crystal, case, theory, remark, log10 of the forward rate constant in s⁻¹ (200 °C), log10 of the forward rate constant in s⁻¹ (300 °C), log10 of the forward rate constant in s⁻¹ (400 °C), "log10 of the backward rate constant in s⁻¹ (300 °C, per site at unit coverages)"
reaction Rh(CH2CHCH2)* → Rh* + CH2CHCH2* on Al/Rh-terminated RhAl(110) precovered with 3.0 I per nm², in-plane cell area 1.01 nm², harmonic transition-state theory on rev-vdW-DF2, this method missed its lab check on clean surfaces' barriers; DFT didn't follow the whole path, 0.8, 3.0, 4.6, 4.7